First-principles data

orthorhombic platinum silicide [Pnma, no. 62], Rh replacing Pt, 6.25% Rh
functional: hybrid DFT (HSE06)
density of electronic states g(E) within roughly 0.4 eV on either side of the Fermi level: 0.202 states/eV per atom

Mg7Pt2Au2 [Imm2, no. 44], Li replacing Mg (next to 1 Au, 8 Mg and 3 Pt), 7.14% Li
functional: HSE12
density of electronic states g(E) within roughly 0.4 eV on either side of the Fermi level: 0.270 states/eV per atom

Sn3HgMg4S6Te2 [I4mm, no. 107]
functional: DFT (PBEsol)
density of electronic states g(E) within roughly 0.4 eV on either side of the Fermi level: 0.132 states/eV per atom

PtNi5Al6 [Pmmm, no. 47], neutral Pt-on-Al antisite (next to 6 Al and 8 Ni), 24-atom cell
functional: optB86b-vdW
density of electronic states g(E) within roughly 0.4 eV on either side of the Fermi level: 0.473 states/eV per atom

Ta2PdSe6 [C2/m, no. 12], S replacing Se (site 2 of 3), 1 in 18
functional: rev-vdW-DF2
density of electronic states g(E) within roughly 0.4 eV on either side of the Fermi level: 0.182 states/eV per atom

IrWO5 [Pm, no. 6], P replacing O (next to 1 Ir and 1 W), 1 in 20
functional: EV93
density of electronic states g(E) within roughly 0.4 eV on either side of the Fermi level: 0.297 states/eV per atom

Ge6Si5C [Pm, no. 6]
functional: DFT (LDA)
density of electronic states g(E) within roughly 0.4 eV on either side of the Fermi level: 0.077 states/eV per atom

La2RhCo3As4 [C222, no. 21], Bi replacing As (site 1 of 3), 1 in 12
functional: SCAN+rVV10
remark: doubtful
density of electronic states g(E) within roughly 0.4 eV on either side of the Fermi level: 0.586 states/eV per atom
spin polarization near EF: -1.87 %
net spin magnetisation per cell: 3.549 Bohr magnetons
maximum atom-resolved spin moment: 1.480 Bohr magnetons

Co2AgCu3 [P3m1], Ni substituting for Cu (next to 3 Ag and 9 Cu), 16.7% Ni
functional: rev-vdW-DF2
density of electronic states g(E) within roughly 0.4 eV on either side of the Fermi level: 0.714 states/eV per atom
spin polarization near EF: -40.11 %
net spin magnetisation per cell: 6.476 Bohr magnetons
maximum atom-resolved spin moment: 1.637 Bohr magnetons

Ru3Pt2 [I4/mmm, no. 139], Ga replacing Pt, 1 in 10
functional: r2SCAN+rVV10
density of electronic states g(E) within roughly 0.4 eV on either side of the Fermi level: 1.008 states/eV per atom

YCuSi [Pmmm, no. 47], Sb replacing Si, 1 in 8
functional: SOGGA
density of electronic states g(E) within roughly 0.4 eV on either side of the Fermi level: 0.505 states/eV per atom

TaWV2S8 [P3m1, no. 156], neutral S vacancy (site 6 of 8), 36-atom cell
functional: optB88-vdW
density of electronic states g(E) within roughly 0.4 eV on either side of the Fermi level: 0.466 states/eV per atom
spin polarization near EF: -4.15 %
net spin magnetisation per cell: 3.142 Bohr magnetons
maximum atom-resolved spin moment: 0.792 Bohr magnetons

Fr5PtPoO2 [P4/mmm, no. 123], neutral O vacancy, 36-atom cell
functional: OFR2
remark: doubtful: the average over energy may be far from the value at the Fermi level itself, and can even change the other way
density of electronic states g(E) within roughly 0.4 eV on either side of the Fermi level: 0.525 states/eV per atom

Pt3Ge2 [Cmcm, no. 63], Zr replacing Pt (10-fold site), 1 in 18
functional: hybrid DFT (HSE06)
density of electronic states g(E) within roughly 0.4 eV on either side of the Fermi level: 0.274 states/eV per atom

W3B2 [P4/mbm, no. 127], neutral B vacancy, 30-atom cell
functional: r2SCAN+SOC
density of electronic states g(E) within roughly 0.4 eV on either side of the Fermi level: 0.417 states/eV per atom

Pd8GaGe2 [Immm, no. 71]
functional: hybrid DFT (HSE06)
density of electronic states g(E) within roughly 0.4 eV on either side of the Fermi level: 0.250 states/eV per atom

Ti3FeS6 [P-31c, no. 163]
functional: DFT (PBEsol)
density of electronic states g(E) within roughly 0.4 eV on either side of the Fermi level: 0.671 states/eV per atom
spin polarization near EF: 7.98 %
maximum atom-resolved spin moment: 1.375 Bohr magnetons

Np2NSb [R-3m, no. 166]
functional: rMS-RPBEl
density of electronic states g(E) within roughly 0.4 eV on either side of the Fermi level: 2.293 states/eV per atom
spin polarization near EF: 74.28 %
maximum atom-resolved spin moment: 3.566 Bohr magnetons

Si2GeSn [Imm2, no. 44], neutral Ge vacancy, 32-atom cell
functional: DFT (LDA)
density of electronic states g(E) within roughly 0.4 eV on either side of the Fermi level: 0.208 states/eV per atom

CsCl-type RhIn, Sb replacing In, 1 in 16
functional: r2SCAN+rVV10
density of electronic states g(E) within roughly 0.4 eV on either side of the Fermi level: 0.538 states/eV per atom

Ru5Pt7 [Cm, no. 8]
functional: r2SCAN+SOC
density of electronic states g(E) within roughly 0.4 eV on either side of the Fermi level: 0.991 states/eV per atom

BaMg4Ge3 [P4/mmm, no. 123], neutral Mg vacancy, 32-atom cell
functional: DFT (r2SCAN)
density of electronic states g(E) within roughly 0.4 eV on either side of the Fermi level: 0.217 states/eV per atom

Sr2AgCu3P4 [P-4m2, no. 115], neutral Cu vacancy (5-fold site), 30-atom cell
functional: r2SCAN+SOC
density of electronic states g(E) within roughly 0.4 eV on either side of the Fermi level: 0.365 states/eV per atom

TaNbW2Mo4 [P2/m]
functional: hybrid DFT (HSE06)
density of electronic states g(E) within roughly 0.4 eV on either side of the Fermi level: 0.368 states/eV per atom